DFT results

NaBiH6 (R-3) (+0.75% biaxial strain in the (0001) plane) was studied in GGA-PBEsol (remark: doubtful), where its electronic DOS in a window of about ±0.2 eV centered on the Fermi energy equals 0.074 states/eV per atom. Within LDA, ScAuNI (R3m, no. 160) (on the lattice of AuGaNI) (remark: doubtful: it relaxed to a cell whose proportions differ from the given one's by over 8%) is found to have an electronic DOS in a window of about ±0.2 eV centered on the Fermi energy of 0.716 states/eV per atom and an average Fermi velocity of 3.465 10⁵ m/s. HfBaO<sub>2</sub>F<sub>2</sub> (R3m, no. 160) was studied in WC, where its theoretical band gap equals 4.60 eV. ZrHfSnBaO<sub>6</sub> (R3m, no. 160) was studied in MACE-MPA-0 (machine-learned potential), where its lowest optical phonon frequency at Γ (imaginary shown as negative) equals 49.96 cm⁻¹. Within PET-OMAD-S (machine-learned potential), Sn<sub>2</sub>Cu<sub>3</sub>Ag<sub>3</sub> (Pm, no. 6) is found to have a ΔE<sub>f</sub> of 0.02 eV/atom. orthorhombic Ti2NbWCo8 (Pmm2) (+1% (010) biaxial strain) was studied in GGA-PBEsol, where its maximum first-shell bond length around tungsten equals 2.875 Å and its lattice strain perpendicular to the (010) planes equals -0.712 %. TiCoNiAl (P4mm) was studied in GGA-PBEsol, where its unit cell dimension a equals 2.921 Å, its unit-cell parameter c equals 5.751 Å, its density ρ equals 6.515 g/cc and its mean distance to the closest neighbouring atom equals 2.488 Å. TiSiO<sub>4</sub> (Pmma, no. 51) (+2.25% biaxial strain in the (001) plane, other dimensions held) was studied in GGA-PBE, where its energy relative to the unstrained structure equals 14.50 meV per atom and its ⟨σ<sub>∥</sub>⟩ (tension positive) equals 4.849 GPa. Pb3SnTi2O9 (Pmm2) was studied in SevenNet-l3i5 (machine-learned potential), where its G<sub>H</sub> equals 30.26 GPa, its isotropic Young's modulus in the Voigt–Reuss–Hill (VRH) scheme equals 77.99 GPa, its ν<sub>VRH</sub> equals 0.289, its speed of sound (longitudinal, polycrystalline) equals 3.712 km/s, its polycrystalline shear wave velocity equals 2.023 km/s and its Debye temperature (elastic) equals 274.4 K. Within r²SCAN, Sn<sub>2</sub>SSe<sub>3</sub> (P3m1, no. 156) (-1% biaxial strain in the (0001) plane) is found to have a theoretical band gap of 0.82 eV. W2SSe3 (P-3m1) was studied in HSE, where its theoretical band gap equals 1.11 eV. Within GGA-PBEsol, ZrC<sub>2</sub>O<sub>6</sub> (C222, no. 21) (at 1.5 GPa) is found to have a cell volume per atom of 12.2 Å³/atom.